A neutral missing B atom in AlB2N3 (Cm) (supercell of 36 atoms) was studied in rev-vdW-DF2, where its average nearest-neighbor outward relaxation at the defect site equals 0.218 Å and its max. displacement of host atoms equals 0.435 Å.
Within DFT-PBE, a neutral missing Al atom (next to 10 Al and 2 Zn) in Zn2Al5 (C2/m) (supercell of 35 atoms) is found to have an average nearest-neighbor outward relaxation at the defect site of -0.054 Å and a max. displacement of host atoms of 0.094 Å.
Neutral antisite In on the Ga sublattice (site 1 of 2) in InGaAlN3 (Cm) (supercell of 36 atoms) was studied in DFT-PBE, where its average nearest-neighbor outward relaxation at the defect site equals 0.150 Å and its max. displacement of host atoms equals 0.160 Å.
Neutral antisite In on the As sublattice (next to 1 Ga and 3 In) in InGa2As2Sb (P3m1) (supercell of 24 atoms) was studied in DFT-PBEsol, where its average nearest-neighbor outward relaxation at the defect site equals 0.115 Å and its max. displacement of host atoms equals 0.270 Å.
A neutral Te-on-Pt antisite in PtTe (R-3m) (28-atom cell) was studied in rev-vdW-DF2, where its average nearest-neighbor outward relaxation at the defect site equals 0.214 Å and its max. displacement of host atoms equals 0.366 Å.
Within DFT-PBEsol, neutral antisite Sc on the In sublattice in YSc2InN4 (I-4m2) (supercell of 32 atoms) is found to have an average nearest-neighbor outward relaxation at the defect site of -0.069 Å and a max. displacement of host atoms of 0.073 Å.
A neutral missing O atom in Ba2LaTaO6 (R-3) (supercell of 30 atoms) was studied in DFT (r2SCAN), where its average nearest-neighbor outward relaxation at the defect site equals 0.011 Å and its max. displacement of host atoms equals 0.143 Å.
A neutral missing P atom (next to 1 Ga and 3 In) in InGaP2 (Pmn21) (-2.25% biaxial strain in the (001) plane, 32-atom supercell) was studied in DFT-PBE, where its average nearest-neighbor outward relaxation at the defect site equals -0.230 Å and its max. displacement of host atoms equals 0.467 Å.
A neutral missing Al atom (site 1 of 2) in GaScAl2O6 (R3) (supercell of 40 atoms) was studied in DFT-PBE, where its average nearest-neighbor outward relaxation at the defect site equals 0.236 Å and its max. displacement of host atoms equals 0.275 Å.
Within DFT-PBEsol, a neutral monovacancy in β-tin elemental silicon (supercell of 32 atoms) is found to have an average nearest-neighbor outward relaxation at the defect site of 0.033 Å and a max. displacement of host atoms of 0.112 Å.
A neutral missing Si atom in TiSi2O6 (C222) (supercell of 36 atoms) was studied in DFT-PBEsol, where its average nearest-neighbor outward relaxation at the defect site equals -0.297 Å and its max. displacement of host atoms equals 1.210 Å.
A neutral N vacancy (next to 3 Nb and 3 Ta) in Ta2NbN3 (P-6m2) (24-atom cell) was studied in DFT-PBE, where its average nearest-neighbor outward relaxation at the defect site equals 0.011 Å and its max. displacement of host atoms equals 0.014 Å.